Simulation summary

Within LAK, ordered Mg₀.₅Hg₀.₅Te [P4̄m2] (remark: doubtful: it includes the strain energy of another functional's geometry) is found to have a ΔE_mix vs. F4̄3m HgTe and F4̄3m MgTe of 10.56 meV/atom.